Simulation summary

r²SCAN+rVV10 gives C11H11IN4O [P-1] a conduction-band effective mass of 9.60 m0.

r²SCAN+rVV10 predicts that Sr3Ge2As4 [P21/c] has a conduction-band effective mass of 0.71 m0.

r2SCAN predicts that PrSF [P4/nmm] has a conduction-band effective mass of 0.40 m0.

r²SCAN+U+rVV10 predicts that BaSr2MnBr8 [P2/m] has a conduction-band effective mass of 0.45 m0.

r2SCAN gives AcCu2GaS4 [I222] a conduction-band effective mass of 0.48 m0.

r2SCAN gives K2ZrWN4 [I-4] a conduction-band effective mass of 0.96 m0.

r²SCAN+rVV10 gives ordered Cs1.5Rb0.5AuAs [Pm] a conduction-band effective mass of 0.40 m0.

r2SCAN gives SrZr(PO4)2 [C2/m] a conduction-band effective mass of 2.40 m0.

r²SCAN+U predicts that AlW3O8 [P-1] has a conduction-band effective mass of 1.90 m0.

r2SCAN predicts that Na4Zr3S8 [R-3m] has a conduction-band effective mass of 0.87 m0.

r2SCAN gives K2ZnCr4O14·2H2O [P-1] a conduction-band effective mass of 9.30 m0.

r2SCAN gives RhGeTe [P21/c] a conduction-band effective mass of 0.37 m0.

r²SCAN+rVV10 gives Cu2CdSnTe3S [Cm] a conduction-band effective mass of 0.20 m0.

r2SCAN gives YCuSeS [P3m1] a conduction-band effective mass of 0.93 m0.

r²SCAN+rVV10 predicts that Rb4Dy3ScSe8 [R-3m] has a conduction-band effective mass of 0.73 m0.

r²SCAN+rVV10 predicts that Cs2SrYbSb2 [P-4m2] has a conduction-band effective mass of 0.34 m0.

r²SCAN+U gives K3Mg2MnF9 [P-3m1] a conduction-band effective mass of 0.54 m0.

r²SCAN+rVV10 predicts that Ba2InBiO [P21/m] has a conduction-band effective mass of 0.18 m0.

r²SCAN+rVV10 gives (NH3OH)Cl [P21/c] a conduction-band effective mass of 0.74 m0.

r2SCAN gives BaBiBO4 [P21/m] a conduction-band effective mass of 0.71 m0.

r²SCAN+rVV10 gives K3Tl4InBr8 [R-3m] a conduction-band effective mass of 0.52 m0.

r²SCAN+U predicts that La2NiCoO6 [P21/c] has a conduction-band effective mass of 1.00 m0.

r²SCAN+rVV10 predicts that Rb2BaCd2Se4 [C2/m] has a conduction-band effective mass of 0.26 m0.

r2SCAN gives KBi(IO3)3(OH) [P-1] a conduction-band effective mass of 1.70 m0.

r²SCAN+rVV10 predicts that RbLiSeCl6 [P312] has a conduction-band effective mass of 4.30 m0.

r2SCAN gives KCe(NH2)4 [C2/c] a conduction-band effective mass of 0.56 m0.

r2SCAN predicts that Li3ScBr4Cl2 [C2] has a conduction-band effective mass of 5.00 m0.

r²SCAN+rVV10 gives InSiSe3 [C2/m] a conduction-band effective mass of 0.32 m0.

r²SCAN+U+rVV10 predicts that molysite (FeCl3) has a conduction-band effective mass of 12.00 m0.

r2SCAN gives Sr3Ag2Sc2O5S2 [I4/mmm] a conduction-band effective mass of 0.58 m0.

r²SCAN+rVV10 gives C12H15NO4S [P-1] a conduction-band effective mass of 7.50 m0.

r²SCAN+rVV10 gives RaSrPo2 [R-3m] a conduction-band effective mass of 0.37 m0.